{"compound": "gallium aluminum phosphide Ga3AlP4", "space_group": "R3m, No. 160", "system": "at 3 GPa", "method": "PBE", "cell length a [Å]": 3.847, "lattice constant c [Å]": 75.36, "density [g/cc]": 3.713, "nearest-neighbor distance averaged over all atoms [Å]": 2.355, "shortest Ga–X distance (X in the first shell) [Å]": 2.354, "distance from gallium to the furthest atom in its first coordination sphere [Å]": 2.361}